Computed values

## NiO6TeTi [P4_2nm]
r²SCAN+U results
remark: with a line 95% as strong at 274 cm⁻¹
strongest infrared line: 422 cm⁻¹

## CuGaAl4Se8 [P-4]
r²SCAN results
remark: with a line 96% as strong at 313 cm⁻¹
strongest infrared line: 336 cm⁻¹

## Al2GaTe3 [C2/m]
r²SCAN+rVV10 results
strongest infrared line: 260 cm⁻¹
strength of the strongest infrared line: 341 km/mol per formula unit
strength per volume of all the infrared lines: 5.25 km/mol per Å³
share of the strongest infrared line in the strength of all: 35 %
highest vibration at Γ, without the longitudinal shift: 422 cm⁻¹

## LaPdBi [F-43m]
r²SCAN results
strongest infrared line: 126 cm⁻¹
strength of the strongest infrared line: 197 km/mol per formula unit
strength per volume of all the infrared lines: 2.39 km/mol per Å³
share of the strongest infrared line in the strength of all: 99 %
highest vibration at Γ, without the longitudinal shift: 126 cm⁻¹

## CdSe [P3221]
r²SCAN+D3 results
remark: with a line 99% as strong at 131 cm⁻¹
strongest infrared line: 151 cm⁻¹

## F6MgMn [R-3]
r²SCAN+rVV10 results
strongest infrared line: 613 cm⁻¹
strength of the strongest infrared line: 1224 km/mol per formula unit
strength per volume of all the infrared lines: 32.05 km/mol per Å³
share of the strongest infrared line in the strength of all: 42 %
highest vibration at Γ, without the longitudinal shift: 653 cm⁻¹